gas-phase dissociative ionization e⁻ + SbH2Et → SbH2⁺ + C2H5 + 2 e⁻ by B2GP-PLYP-D3(BJ)//ωB97X-D3(BJ) (remark: not checked against measurements) => thermochemical threshold energy at 0 K 10.82 eV
SiO adsorbed on Si-terminated tetragonal WSi2(112) by detailed balance with unit sticking on rev-vdW-DF2 (remark: this method missed its lab check on binding energies) => log10 of the desorption rate constant in s⁻¹ (200 °C) -9.0, log10 of the desorption rate constant in s⁻¹ (300 °C) -4.6, log10 of the desorption rate constant in s⁻¹ (400 °C) -1.5
polar o-ZrO$_2$ with 3.12% of the cations replaced by Sr and 1.56% of the O sites left vacant as compensation, (111) layer under equibiaxial strain of +2%, one Zr$_{31}$SrO$_{63}$ special quasi-random cell, domain-wall-free switching with interchange of spacer and polar sublayers by DFT (LDA) (remark: the same calculation in r2SCAN+rVV10 missed its lab check; real films switch at far lower fields) => intrinsic coercive field from the path's steepest slope (forward) 7.2 MV/cm, intrinsic coercive field from the path's steepest slope (backward) 5.6 MV/cm
electron-attachment-induced fragmentation of vapor-phase CFBr$_2$ into CBr$_2$⁻ and neutral F by r²SCAN-D4//ωB97X-D3(BJ) (remark: not checked against measurements) => thermochemical threshold energy at 0 K 2.32 eV
low-density amorphous InGaZnO$_4$ (4.75 g/cm³), O atom (bonded to 1 In, 1 Ga and 1 Zn; 3.45 Å from the defect) at interstitial H (charge -1; as a hydroxyl; nearest metals Ga at 2.4 Å, Ga at 2.5 Å, Zn at 2.5 Å, Zn at 3.2 Å and In at 3.4 Å) by LAK on r²SCAN geometries (remark: such values missed their lab check; a learned potential made the glass; metals trap two of the electrons, and in HSE06 such forms are almost never as stable as charge +1; includes a lasting rearrangement of the glass) => quadrupole coupling C_Q of ¹⁷O 4.04 MHz
amorphous oxide with a metal composition of In:Ga:Zn = 5:1:3, Zn atom (bonded to 4 O; 3.38 Å from the defect) at interstitial H (charge +1; as a hydroxyl; nearest metals Ga at 2.4 Å, Zn at 2.5 Å, Zn at 2.6 Å, Zn at 3.1 Å and Ga at 3.2 Å) by DFT-r2SCAN (remark: not checked against measurements; a learned potential made the glass; includes a lasting rearrangement of the glass; without the cell's charged background, about 0.2 eV higher per unit of positive charge; with the core hole its sign may differ) => initial-state Zn 1s binding-energy shift (relative to its element's mean in the defect-free film) 0.19 eV, initial-state Zn 1s binding-energy shift (relative to the same atom without the defect) -0.05 eV
AlH3(N(CH3)3) adsorbed on Ru(0001) precovered with 13.8 Al per nm², 1.02 nm² surface supercell by optB88-vdW//rev-vdW-DF2 (remark: the same calculation in rev-vdW-DF2 missed its lab check on clean surfaces; an adsorbed state may be short-lived) => adsorption energy (negative if bound) -0.89 eV
Cu3Al (Pmmn), 0.2 at.% excess Cu, with the a axis shorter than b by r²SCAN + transition-state theory with r²SCAN vibrations (remark: this method missed its lab check on diffusion in compounds; leaves out a mechanism that could be faster; a lower path may exist) => Arrhenius activation energy at 300 °C of the net-transport (not tracer) diffusivity of Al (along c) 2.56 eV, log10 of the net-transport (not tracer) diffusivity of Al in cm²/s at 100 °C (along c) -32.6, log10 of the net-transport (not tracer) diffusivity of Al in cm²/s at 300 °C (along c) -22.1, log10 of the net-transport (not tracer) diffusivity of Al in cm²/s at 400 °C (along c) -18.8, prefactor of the net-transport (not tracer) diffusivity of Al (along c) 2 cm²/s, activation volume of the net-transport (not tracer) diffusivity of Al (along c) 0.96 atomic volumes
dissociative electron attachment to gas-phase CH$_2$FCHF yielding F⁻ and C$_2$H$_3$F, parent molecule: 1,2-difluoroethyl radical by PBE0-D3(BJ)//ωB97X-D3(BJ) (remark: not checked against measurements) => thermochemical threshold energy at 0 K -1.13 eV
HBr adsorbed on hydroxylated wurtzite ZnO(10$\bar{1}$0), with 3.0 terminal OH, 3.0 bridging OH and 3.0 H$_2$O per nm², coverage 0.75 per nm², reacted: split into Br (unbound) and H (on O), 1 Br-H bond opened by r²SCAN+rVV10 => nonlocal dispersion term of the adsorption energy -0.18 eV
surface-bound Al(N(CH$_3$)$_2$)2(acac) on Al$_3$Sc(111) terminated by both aluminum and scandium atoms, acac: acetylacetonate by r²SCAN+rVV10//rev-vdW-DF2 (remark: the same calculation in rev-vdW-DF2 missed its lab check) => adsorption energy (negative if bound) -2.18 eV, formation energy (against Al(s), CH4(g), H2O(g), NH3(g) and H2(g)) 5.72 eV
an isolated pair of neutral H and Pd atoms, lowest electronic state found, classical scattering by the repulsive part of the potential, by centre-of-mass energy by scalar-relativistic PBE0 (remark: not checked against measurements) => momentum-transfer cross section (at 100 eV) 1.02 Å², momentum-transfer cross section (at 300 eV) 0.510 Å², momentum-transfer cross section (at 1000 eV) 0.184 Å², momentum-transfer cross section (at 3000 eV) 0.0588 Å²